Computed values

[HSE06-D3(BJ)//r2SCAN+rVV10] non-crystalline SiO2 with 4.1 surface OH groups per square nanometer, reaction [C7H5O2]* + MoCl5 → Cl* + [C7H5O2]MoCl4 at a full inhibitor layer of benzoic acid (bound by PhCOOH + OH* → C7H5O2* + H2O; 3.4 per nm²), less one molecule per cell,, cell footprint 1.45 nm² (remark: not checked against measurements; one patch of a glass that a learned potential made; the slab has a lower form): transition-state energy referenced to the reactants at infinite separation = 0.87 eV, reaction barrier from the adsorbed state = 2.29 eV, energy of the adsorbed products relative to the separated reactants = -0.49 eV, reaction energy from the separated reactants to the separated products = 0.32 eV
[ωB97M-V//r2SCAN+rVV10] non-crystalline HfO2 with 6.7 surface OH groups per square nanometer, reaction [C7H7N]H* + Hf(NMe2)4 → [C7H7N]Hf(NMe2)3* + HNMe2 (Hf(NMe2)4 = tetrakis(dimethylamido)hafnium) at a full inhibitor layer of p-toluidine (bound by toluidine + OH* → C7H8N* + H2O; 4.2 per nm²), cell footprint 1.19 nm² (remark: not checked against measurements; from a constrained structure, not a true saddle; one patch of a glass that a learned potential made): transition-state energy referenced to the reactants at infinite separation = 3.58 eV, reaction barrier from the adsorbed state = 4.35 eV
[r2SCAN+rVV10] bare Ru(0001), reaction HfCl4 → HfCl4* (between the inhibitors) at a full inhibitor layer of (dimethylamino)dimethyl(octyl)silane (bound by SiMe2(nOct)(NMe2) → SiC12H28N* + ½ H2; 1.9 per nm²), 1.57 nm² cell (remark: not checked against measurements; the inhibitors move aside, over an unknown barrier; the top may be a constrained point on the way into the layer): transition-state energy referenced to the reactants at infinite separation = -0.53 eV, reaction barrier from the adsorbed state = 0.05 eV
[r2SCAN+rVV10] clean TiN(100) surface, reaction MoO2(acac)2 → C10H13MoO6* + H* (by C-H scission, on the surface's metal atoms; MoO2(acac)2 = bis(acetylacetonato)dioxomolybdenum), cell footprint 1.78 nm² (remark: this method missed its lab check on barriers; crowded by its periodic images): transition-state energy referenced to the reactants at infinite separation = -4.32 eV
[r2SCAN+rVV10] clean tungsten (110) surface, reaction Ru(tmm)(CO)3 → Ru(tmm)(CO)2* + CO* (Ru(tmm)(CO)3 = tricarbonyl(trimethylenemethane)ruthenium) at a full inhibitor layer of butanal (bound by butanal → C4H7O* + ½ H2; 4.0 per nm²), less one molecule per cell,, cell footprint 1.48 nm² (remark: not checked against measurements; the inhibitors move aside, over an unknown barrier; the top may be a constrained point on the way into the layer; the top may be too high): transition-state energy referenced to the reactants at infinite separation = 0.03 eV
[rev-vdW-DF2//r2SCAN+rVV10] clean copper (111) surface, reaction RuO4 → RuO4* (between the inhibitors) at a full inhibitor layer of octylphosphonic acid (bound by OctPO3H2 → PC8H18O3* + ½ H2; 5.4 per nm²), less one molecule per cell,, cell footprint 1.48 nm² (remark: not checked against measurements; the inhibitors move aside, over an unknown barrier; the reference layer relaxed to a lower form; the top may be a constrained point on the way into the layer): transition-state energy referenced to the reactants at infinite separation = 0.05 eV, reaction barrier from the adsorbed state = 0.50 eV